Crystal  System  Theory  Remark  Transition-state energy relative to that on the clean surface, both referenced to the gas phase [eV]
reaction Cu(dmap)2* → Cu(CH3N(CH3)CH2CH(CH2)O)(dmap)* + H* on Al-terminated θ-CuAl2(001) precovered with 3.8 CH3 per nm²  1.83 nm² cell, dmap: 1-dimethylamino-2-propoxide  optB88-vdW//rev-vdW-DF2  the same calculation in rev-vdW-DF2 missed its lab check on clean surfaces' barriers; the surface itself rearranges; the layer rearranges into a higher form than its reference, and a lower one may exist; the search may have missed a lower arrangement of the layer; it binds differently on the clean surface  -0.14
the reaction SiH4* → SiH3* + H* on Mo(110) precovered with 10.7 Si per nm²  1.12 nm² cell  RPBE//rev-vdW-DF2  it binds differently on the clean surface; the clean surface's value is doubtful  2.27